First-principles data

Ca6AlSbO2 (P4/mmm), (110) surface | r2SCAN | specific surface energy: 0.9 J m⁻²
Zr3SnB(110) surface (Pm-3m, no. 221) | r2SCAN+rVV10 | specific surface energy: 2.1 J m⁻²
hcp lutetium(0001) surface | PBE | specific surface energy: 1.2 J m⁻²
Ac2RuPtGe2(101) surface (Imm2, no. 44) | r2SCAN | specific surface energy: 1.1 J m⁻²